Computed values

Compound  Symmetry  System  Theory  Remark  Result  experiment
B1 CaS  -  biaxially strained by +0.75% in the (001) plane  GGA-PBE  -  mass per unit volume 2.546 g/cc; average nearest-neighbor distance 2.846 Å; minimum distance from Ca to its nearest neighbors 2.846 Å; longest Ca–neighbour distance in the first coordination sphere 2.875 Å; lattice strain Δd/d0 of the (001) planes -0.281 %  unstrained CaS (oldhamite, Fm-3m): density 2.58 g/cm³ (specific gravity)
hexagonal BaBr2  -  -  GGA-PBEsol  -  mass per unit volume 5.061 g/cc; average nearest-neighbor distance 3.265 Å; a 8.397 Å; c lattice constant 4.790 Å; average distance from the Br site to its first coordination shell 3.530 Å  BaBr2 (orthorhombic, Pnma): density 4.781 g/cm³ (298 K)
AlLaO3  P3m1  -  r²SCAN  -  mass per unit volume 5.617 g/cc; average nearest-neighbor distance 2.120 Å; a 3.572 Å; c lattice constant 17.17 Å; average of the 4 shortest interatomic distances from the Al site 2.030 Å  AlLaO3 (perovskite, R-3c): density 6.532 g/cm³ (from unit-cell volume)
AlGa3In2P6  P3m1  -  GGA-PBEsol  -  mass per unit volume 4.123 g/cc; average nearest-neighbor distance 2.398 Å; a 3.937 Å; c lattice constant 19.55 Å; average of the 4 shortest interatomic distances from the P site 2.424 Å  -
inverse spinel Ga2MgO4  Imma  -  GGA-PBE  -  mass per unit volume 5.134 g/cc; average nearest-neighbor distance 1.935 Å; a 5.897 Å; cell parameter along the b axis 5.984 Å; c lattice constant 8.350 Å; closest interatomic contact involving gallium 1.882 Å  Ga2MgO4 (spinel, Fd-3m): density 5.298 g/cm³ (X-ray density)
HgGeBi2  P3m1  -  GGA-PBEsol  -  mass per unit volume 8.229 g/cc; average nearest-neighbor distance 2.784 Å; a 4.628 Å; c lattice constant 7.519 Å; average of the 4 shortest interatomic distances from the Ge site 2.829 Å  -
AuNaBr3  C2/m  -  GGA-PBE  -  mass per unit volume 4.730 g/cc; average nearest-neighbor distance 2.586 Å; a 12.07 Å; cell parameter along the b axis 7.771 Å; c lattice constant 7.479 Å; β (conventional cell) 113.0 °  -
trigonal Te  -  -  PBE+D3(BJ)  -  mass per unit volume 6.606 g/cc; average nearest-neighbor distance 2.916 Å; a 4.315 Å; c lattice constant 5.967 Å; closest interatomic contact involving tellurium 2.916 Å  density 6.24 g/cm³ (hexagonal-rhombohedral, 293 K), a = 4.457, c = 5.929 Å (trigonal, 300 K)
AgCsO  Cmcm  -  GGA-PBEsol  doubtful  mass per unit volume 4.875 g/cc; cell parameter along the b axis 11.11 Å  AgCsO (KAgO type, I-4): density 5.1 g/cm³ (directly measured density)
PbZnS2  P3m1  -  r²SCAN  -  mass per unit volume 5.336 g/cc; average nearest-neighbor distance 2.461 Å; a 3.898 Å; c lattice constant 7.963 Å; average of the 4 shortest interatomic distances from the Zn site 2.365 Å  -
LiH2AlCO5  Imma  -  DFT-LDA  -  mass per unit volume 2.442 g/cc; average nearest-neighbor distance 1.313 Å; a 5.504 Å; cell parameter along the b axis 6.704 Å; c lattice constant 9.431 Å; average of the 6 shortest interatomic distances from the Li site 2.276 Å  -
rock salt InN  Fm-3m  -  GGA-PBEsol  -  mass per unit volume 8.510 g/cc; average nearest-neighbor distance 2.325 Å; a 4.650 Å; average of the 6 shortest interatomic distances from the In site 2.325 Å  InN (wurtzite, P63mc): density 6810 kg/m³, or 6.81 g/cm³ (300 K)
Cr2NbTa3N6  Pm  magnetic moments reversed on every other (001) plane  GGA-PBE  -  mass per unit volume 10.57 g/cc; average nearest-neighbor distance 2.057 Å  -
CrZrHf2C4  C2/m  -  GGA-PBE  -  mass per unit volume 9.666 g/cc; average nearest-neighbor distance 2.235 Å; a 10.62 Å; cell parameter along the b axis 3.246 Å; c lattice constant 5.541 Å; β (conventional cell) 99.46 °  -
hexagonal Ta5Si3  P63/mcm  -  GGA-PBEsol  -  mass per unit volume 13.04 g/cc; average nearest-neighbor distance 2.589 Å; a 7.464 Å; c lattice constant 5.220 Å; closest interatomic contact involving tantalum 2.582 Å  density 13060 kg/m³ (hexagonal), a = 7.459, c = 5.215 Å (hexagonal, stabilized by carbon, nitrogen and boron)
SnSiO4  F-43m  -  GGA-PBE  -  mass per unit volume 2.559 g/cc; average nearest-neighbor distance 1.671 Å  -